Simulation summary

| crystal | system | theory | remark | result |
|---|---|---|---|---|
| AlN(10-10), with one OH on each top Al and one H on each top N, after adsorbing 1.1 HF per nm² | cell area 0.93 nm² | r2SCAN+rVV10 | a rebuilt layer, which a real surface needn't reach; from a provisional projection; the starting surface has a lower form | initial-state average ICOHP of the back bonds to N left unbroken, for surface Al that gains 1 added F neighbors -5.43 eV; final-state average ICOHP of the unbroken back bonds to N of surface Al atoms having 1 added F neighbours -5.69 eV |
| reconstructed clean β-Si<sub>3</sub>N<sub>4</sub>(0001) surface after replacement of 4.0 N atoms per nm² with 3 F each | cell area 1.50 nm² | r2SCAN+rVV10 | a rebuilt layer, which a real surface needn't reach; from a provisional projection | initial-state average ICOHP of the back bonds to N left unbroken, for surface Si that gains 1 added F neighbors -8.07 eV; final-state average ICOHP of the unbroken back bonds to N of surface Si atoms having 1 added F neighbours -8.28 eV |
| TiN(100), initially unterminated, after 8.4 N/nm² were exchanged for 2 O each | cell area 0.71 nm² | r2SCAN+rVV10 | a rebuilt layer, which a real surface needn't reach; from a provisional projection | mean pre-modification ICOHP of the unbroken back bonds to N for a lifted surface Ti atom that binds 3 added O -3.38 eV; average ICOHP of the intact Ti–N back bonds after modification for a lifted surface Ti atom bonded to 3 added O -5.33 eV |